Calculated properties

At the DFT-r2SCAN level, InAs (indium arsenide) in Pa-3 (remark: doubtful: two programs disagree under PBEsol) shows a density of 6.035 g/cm³. As measured, InAs (sphalerite, F-43m) has a density of 5.66 g/cm³.
At the DFT-HSE06 level, Mg2Pd2TeSeO12 in C2 shows a density of 5.633 g/cm³, a mean distance to the nearest neighbour of 1.894 Å, a lattice constant a of 10.33 Å, a lattice constant b of 8.620 Å, a lattice constant c of 4.973 Å and a β of the conventional cell of 118.5 °.
According to DFT-PBEsol, intermetallic ScVCu4Ga2 in P4/mmm (remark: not the ground state) has a density of 7.340 g/cm³, a mean distance to the nearest neighbour of 2.597 Å, a lattice constant a of 4.056 Å, a lattice constant c of 6.732 Å and a mean distance from the V site to its 14 nearest neighbours of 2.854 Å.
At the DFT-r2SCAN level, Zr3VSb2As2 in P-6m2 shows a density of 6.939 g/cm³, a mean distance to the nearest neighbour of 2.710 Å, a lattice constant a of 3.930 Å, a lattice constant c of 25.68 Å and a mean distance from the V site to its 6 nearest neighbours of 2.665 Å.
According to r²SCAN+rVV10, WSn2S6 (tungsten tin sulfide) in C2/m has a density of 5.069 g/cm³, a mean distance to the nearest neighbour of 2.467 Å, a lattice constant a of 16.06 Å, a lattice constant b of 3.526 Å, a lattice constant c of 7.252 Å and a β of the conventional cell of 101.8 °.
According to DFT-PBEsol, intermetallic Sc8Ru2LiZn in I4/mmm has a density of 4.449 g/cm³, a mean distance to the nearest neighbour of 2.791 Å, a lattice constant a of 4.563 Å, a lattice constant c of 22.74 Å and a mean distance from the Li site to its 8 nearest neighbours of 2.851 Å.
According to DFT-r2SCAN, Pt3Al in Pmmn has a density of 17.05 g/cm³, a mean distance to the nearest neighbour of 2.730 Å, a lattice constant a of 4.476 Å, a lattice constant b of 5.565 Å, a lattice constant c of 4.787 Å and a mean distance from the Pt site to its 12 nearest neighbours of 2.763 Å. When Pt3Al (phase not stated) is measured, the density is 17.453 g/cm³ (X-ray).
According to DFT-r2SCAN, intermetallic LaPdAl in C2/m has a density of 6.482 g/cm³, a mean distance to the nearest neighbour of 2.660 Å, a lattice constant a of 11.57 Å, a lattice constant b of 4.493 Å, a lattice constant c of 5.436 Å and a β of the conventional cell of 99.24 °.
According to DFT-r2SCAN, NaLaTi2O6 in P4/mmm has a density of 5.018 g/cm³, a mean distance to the nearest neighbour of 2.084 Å, a lattice constant a of 3.867 Å, a lattice constant c of 7.827 Å and a mean distance from the Ti site to its 6 nearest neighbours of 1.948 Å.
According to DFT-r2SCAN, intermetallic Ba6CaAu in I4/mmm has a density of 4.234 g/cm³, a mean distance to the nearest neighbour of 3.852 Å, a lattice constant a of 6.089 Å, a lattice constant c of 22.45 Å and a mean distance from the Ca site to its 8 nearest neighbours of 3.695 Å.
According to DFT-PBEsol, YAgSeTe in R-3m has a density of 6.416 g/cm³, a mean distance to the nearest neighbour of 2.786 Å, a lattice constant a of 4.546 Å, a lattice constant c of 35.00 Å and a mean distance from the Y site to its 7 nearest neighbours of 3.005 Å.
At the DFT-HSE06 level, Li2MgI4 (lithium magnesium iodide) in P2/m shows a density of 4.241 g/cm³ and a mean distance to the nearest neighbour of 2.898 Å.
At the r²SCAN+D3(BJ) level, beta-O shows a density of 1.457 g/cm³. In the lab, O (R-3m) shows a density of 1.495 g/cm³ (β, crystallographic).
At the DFT-r2SCAN level, SrTaH7 (strontium tantalum hydride) in P21/m shows a density of 5.139 g/cm³, a mean distance to the nearest neighbour of 1.880 Å, a lattice constant a of 3.781 Å, a lattice constant b of 6.887 Å, a lattice constant c of 6.872 Å and a β of the conventional cell of 95.60 °.
According to DFT-r2SCAN, intermetallic Nb3CoBi in P21/m has a density of 9.765 g/cm³, a mean distance to the nearest neighbour of 2.541 Å, a lattice constant a of 7.352 Å, a lattice constant b of 3.689 Å, a lattice constant c of 7.534 Å and a β of the conventional cell of 114.5 °.
According to DFT-r2SCAN, Cd2WMoN4 (cadmium tungsten molybdenum nitride) in P-6m2 has a density of 10.21 g/cm³, a mean distance to the nearest neighbour of 2.200 Å, a lattice constant a of 2.973 Å, a lattice constant c of 11.91 Å and a mean distance from the Cd site to its 6 nearest neighbours of 2.434 Å.
According to DFT-r2SCAN, La2AgHg in Fm-3m has a density of 8.457 g/cm³, a mean distance to the nearest neighbour of 3.344 Å, a lattice constant a of 7.722 Å and a mean distance from the Hg site to its 8 nearest neighbours of 3.344 Å.
At the DFT-PBEsol level, LuLi6Se8 in Fm-3m shows a density of 3.292 g/cm³, a mean distance to the nearest neighbour of 2.542 Å, a lattice constant a of 11.96 Å and a mean distance from the Li site to its 4 nearest neighbours of 2.522 Å.
At the DFT-PBEsol level, TiTe (titanium telluride) in Cmcm shows a density of 7.142 g/cm³, a mean distance to the nearest neighbour of 2.759 Å, a lattice constant a of 3.609 Å, a lattice constant b of 6.255 Å, a lattice constant c of 7.228 Å and a mean distance from the Ti site to its 8 nearest neighbours of 2.971 Å.
According to DFT-r2SCAN, intermetallic TiW2Mo4Al in R-3m (ordering with R-3m symmetry, 50% of pairs unlike) has a density of 10.97 g/cm³, a mean distance to the nearest neighbour of 2.692 Å, a lattice constant a of 4.466 Å and a lattice constant c of 43.46 Å.
At the DFT-PBEsol level, Ca2Co3NiSi4 in C222 shows a density of 4.881 g/cm³, a mean distance to the nearest neighbour of 2.396 Å, a lattice constant a of 5.446 Å, a lattice constant b of 9.816 Å, a lattice constant c of 5.448 Å and a mean distance from the Ca site to its 16 nearest neighbours of 3.064 Å.
According to DFT-r2SCAN, Cs2TiF2Cl4 in C2/m has a density of 3.165 g/cm³, a mean distance to the nearest neighbour of 2.376 Å, a lattice constant a of 12.40 Å, a lattice constant b of 7.115 Å, a lattice constant c of 7.213 Å and a β of the conventional cell of 125.5 °.
According to DFT-PBEsol, SmRuGe in P4/nmm has a density of 8.801 g/cm³, a mean distance to the nearest neighbour of 2.666 Å, a lattice constant a of 4.270 Å, a lattice constant c of 6.709 Å and a mean distance from the Ru site to its 4 nearest neighbours of 2.484 Å.
At the DFT-r2SCAN level, CdZn3O4 in Cm shows a density of 5.979 g/cm³, a mean distance to the nearest neighbour of 1.998 Å, a lattice constant a of 12.20 Å, a lattice constant b of 3.315 Å, a lattice constant c of 5.782 Å and a β of the conventional cell of 117.8 °.